Task: estimate the r²SCAN+rVV10 result for NaClO4·2H2O (P-1).
Answer: heat capacity per unit mass at constant volume and 298 K 1.12 J/(g K)